DFT results

Formula; Space group; Case; Theory; Energy gap from paramagnetic DMFT [eV]; Largest PM-state long-lived site magnetic moment along one axis calculated with DMFT [μB]; Largest DMFT instantaneous on-site magnetic moment (z component) [μB]
Mo16V3GaS32; P-43m, no. 215; double counting: fixed, bands: r2scan, kelvin: 600; r2SCAN+DMFT at 600 K with a fixed double counting, paramagnetic; 0.0; 2.08; 2.40